Simulation summary

Compound & Space group & Case & Method & Remark & Result & observed \\
\hline
HfSSe & - & neutral selenium on the sulfur site in a sheet, 36 atoms per supercell & GGA-PBE & - & thickness between the outermost atoms 3.248 Å; mean outward NN displacement Δr around the defect 0.015 Å; maximum atomic displacement in the host lattice 0.024 Å & - \\
BrFPb & P4/nmm, #129 & (100) surface plane, film thickness 8.3 Å & rev-vdW-DF2 & - & CBM depth below vacuum 3.2 eV & - \\
vacancy-ordered double perovskite Cl$_6$Rb$_2$Ti & - & (111) surface plane, film thickness 17.1 Å & GGA-PBEsol & - & E$_{surf}$ 0.1 J m⁻² & - \\
baddeleyite (O$_2$Zr) & - & (010) surface plane, film thickness 10.5 Å & GGA-PBEsol & - & CBM depth below vacuum 1.5 eV & O2Zr (phase not stated): electron affinity 2.5 eV \\
In4Se3S & Pm & - & PET-MAD-S 1.6+D3(BJ) (machine-learned potential) & - & arithmetic mean of the Voigt and Reuss shear moduli 20.83 GPa; Hill-averaged Young's modulus 51.60 GPa; highest phonon frequency at q = 0 for the cell used in the calculation 300.0 cm⁻¹; mixing energy relative to InS and InSe in the Pnnm structure 4.106 meV/atom; Poisson's ratio (Voigt–Reuss–Hill average) 0.239; longitudinal wave speed c$_L$ in a polycrystal 3.223 km s⁻¹ & - \\
BN & I$\bar{4}$m2, #119 & carbon incorporated on the nitrogen sublattice, biaxial ε$_∥$ = -2% on (001), doping level 1/16 & LDA & doubtful & net magnetic moment of the simulation cell (spin only) 0.002 Bohr magnetons; highest spin moment of any atom 0.000 Bohr magnetons & - \\
In2AlN3 & Cmc21 & (100) surface, 15.3 Å film & PW91 & - & E$_{vac}$ − E$_{VBM}$ 5.1 eV & - \\
BiSbSe$_2$Te & R3m, #160 & ultrathin sheet, 3-layer & HSE06@PBE & - & CBM depth below vacuum 4.6 eV & - \\
Li$_2$SSb$_2$Se$_3$ & P1, #1 & - & GGA-PBEsol & - & crystallographic density D$_x$ 4.984 g cm⁻³; mean nearest-neighbour (NN) spacing 2.687 Å; unit-cell edge length a 5.554 Å; lattice parameter b 5.582 Å; unit-cell edge length c 6.886 Å; average distance from S to its 6 nearest neighbors 2.766 Å & - \\
lithium nickel oxide (LiNiO$_2$) & C2/m, #12 & (100) surface plane, film thickness 9.5 Å & GGA-PBEsol & - & net magnetic moment μ 0.3 μB per atom & - \\
rhenium molybdenum oxide (ReMo$_2$O$_9$) & P$\bar{3}$m1, #164 & - & TPSS & - & near-Fermi-level density of states (DOS, window half-width ≈ 0.4 eV) 0.135 states/eV per atom & - \\
C$_2$GeSi$_3$ & P2$_1$, #4 & - & MACE-MPA-0 (machine-learned potential) & - & bulk elastic modulus 143 GPa & - \\
PtS$_3$Se$_3$Sn$_2$ & Cm, #8 & - & r²SCAN+rVV10 & - & unit-cell edge length a 19.11 Å; lattice parameter b 3.703 Å; unit-cell edge length c 5.901 Å; crystallographic density D$_x$ 6.088 g cm⁻³; mean nearest-neighbour (NN) spacing 2.519 Å; lattice angle β of the conventional cell 90.04 ° & - \\
NbWMo & Fmm2 & (010) surface, 11.2 Å film & GGA-PBE & - & work function 4.7 eV & - \\
scandium niobium silicide (ScNbSi$_2$) & Pmn2$_1$, #31 & (100) surface plane, film thickness 3.7 Å & LDA & doubtful: it includes the strain energy of another functional's geometry & E$_{surf}$ 2.2 J m⁻² & - \\
AuIn$_4$ intermetallic & Ccce, #68 & - & MACE-MPA-0 (machine-learned potential) & without LO-TO splitting & top zone-centre optical mode 126 cm⁻¹ & - \\
indium gallium selenide (InGaSe$_2$) & Cm, #8 & - & LDA & doubtful: it includes the strain energy of another functional's geometry & ΔH$_f$ -0.5 eV atom⁻¹ & - \\
wurtzite CdTe & P63mc & neutral Te vacancy, 36-atom cell, Te-rich & SevenNet-l3i5+D3(BJ) (machine-learned potential) & - & defect formation energy 2.4 eV & - \\
GeO$_4$Sn & Cmmm, #65 & (010) surface plane, film thickness 13.3 Å & SCAN & doubtful: it includes the strain energy of another functional's geometry & E$_{surf}$ 1.3 J m⁻² & - \\
cesium lithium bromide (CsLiBr$_2$) & P4/nmm, #129 & - & GGA-PBE & - & unit-cell edge length a 5.230 Å; unit-cell edge length c 10.14 Å; crystallographic density D$_x$ 3.589 g cm⁻³; mean nearest-neighbour (NN) spacing 2.873 Å; average Br nearest-neighbor distance 2.636 Å & - \\
CuPt-ordered AsGa$_2$P & - & (11$\bar{2}$0) surface plane, film thickness 9.8 Å & MACE-MPA-0 (machine-learned potential) & - & E$_{surf}$ 0.6 J m⁻² & - \\
rock-salt ClK & - & (001) surface plane, film thickness 12.5 Å & WC & doubtful: it includes the strain energy of another functional's geometry & E$_{surf}$ 0.1 J m⁻² & surface energy 0.11 J/m² ((001) face, extrapolated to 0 K, cleavage or contact angle) \\
Se$_3$TeTi$_2$ & P3m1, #156 & iodine incorporated on the selenium sublattice (site 3 of 3), 1/12 substitution & LDA & doubtful & near-Fermi-level density of states (DOS, window half-width ≈ 0.4 eV) 0.635 states/eV per atom & - \\
gamma AlTi & - & (110) surface plane, film thickness 10.0 Å & GGA-PBE & - & E$_{surf}$ 1.6 J m⁻² & - \\